Simulation summary

- La–Hg pair (neutral atoms, isolated), ΔE = E$_{pair}$ − ΣE_atom, lowest electronic state identified: scalar-relativistic Hartree-Fock (remark: not checked against measurements) energy relative to the separated atoms at R = 1.5 Å 48.36 eV, energy relative to the separated atoms at R = 1.6 Å 33.91 eV, energy relative to the separated atoms at R = 1.8 Å 17.33 eV, energy relative to the separated atoms at R = 2 Å 9.176 eV, energy relative to the separated atoms at R = 2.2 Å 4.894 eV, energy relative to the separated atoms at R = 2.4 Å 2.568 eV